Calculated properties

HSE06@PBE gives an atomically thin sheet of ZnPS3 (space group C2/m) (2 ML) a computed electronic band gap of 3.3 eV. In the lab, bulk ZnPS3 (C2/m) shows an optical gap of 3.4 eV.
r²SCAN+SOC predicts that a thin film exposing the (100) face of Mo5Nb (~8 Å thick ({111} of the parent cubic lattice), outermost Mo replaced by Re) has a computed electronic band gap of 0.0 eV.
DFT-LDA gives the (11-20) surface of NiAgIn (space group P3m1) (4.4 Å film) a computed electronic band gap of 0.0 eV.
HSE06@PBE predicts that CsK3Cl4 (space group Im-3m) has a computed electronic band gap of 6.6 eV.